Simulation summary

thortveitite (scandium disilicate) [C2/m, monoclinic]
functional: HSE06
computed energy band gap: 6.43 eV

Ba4CeMn3O12 [R-3m, rhombohedral]
functional: r²SCAN+U
bulk modulus B_0: 124 GPa

Zr2Co17 [R-3m, rhombohedral]
functional: r2SCAN
net spin moment: 1.45 μB/atom

AlSnO3 [P-31m, trigonal]
functional: the study of doping limits (r²SCAN, against HSE06's band edges)
n-type doping limit (E_CBM − E_F): 0.00 eV
Fermi-level limit for hole doping, measured upward from the top of the valence band: 1.76 eV

cubic Y2O3 [Ia-3]
functional: HSE06
computed smallest direct gap: 5.68 eV
experimental value: band gap = 5.6 eV (approximate)

Ta2Nb3Mo2 [R-3m, rhombohedral]
functional: r2SCAN
shear modulus: 49 GPa
Young's modulus (Y): 135 GPa

zinc arsenate (Zn3(AsO4)2) [P21/c, monoclinic]
functional: HSE06
net spin moment: 0.00 μB/atom

LiGe3AsTe5 [Cm, monoclinic]
functional: r²SCAN+rVV10
net spin moment: 0.00 μB/atom

ordered Mg0.8Zn0.2O [C2/m, monoclinic]
functional: HSE06
net spin moment: 0.00 μB/atom

Sc2AgSi2 [P4/mbm, tetragonal]
functional: r2SCAN
volume per atom: 17.8 Å³ per atom

Zn3Ru4O12 [Im-3]
functional: r2SCAN
net spin moment: 0.53 μB/atom

PrY11In12S36 [Pm, monoclinic]
functional: HSE06+D3
remark: 4f levels left out
computed band gap with SOC: 3.02 eV

scandium vanadate (ScVO4) [P2, monoclinic], treated as non-magnetic
functional: r2SCAN
crystal density: 4.15 g/cm3
cohesion energy: 6.38 eV per atom
experimental value: ScVO4 (I41/amd): density = 3600 kg/m³, or 3.6 g/cm³

Pb3SnTe4 [P4/mmm], (110) surface
functional: the study of adsorption in HSE06+D4 (starting from r²SCAN+rVV10's structures)
remark: at this coverage
hydrogen adsorption energy E_ads at the HSE06-D4 level: 1.00 eV

GdCoSi2 [Amm2, orthorhombic]
functional: r2SCAN
remark: the magnetic order is undecided
maximum local magnetic moment: 7.06 Bohr magnetons
μ_0M_s: 0.00 T
abs((N_↑ − N_↓)/(N_↑ + N_↓)) at E_F: 0.00 %

BiS2 [C2/m], Sn on S's site
functional: r²SCAN+rVV10, against HSE06's band edges
donor ionization energy ΔE_D from the conduction band edge: 0.77 eV
acceptor charge transition level referenced to the VBM: 1.10 eV
energy separation between the deepest defect level and the nearest band edge: 0.77 eV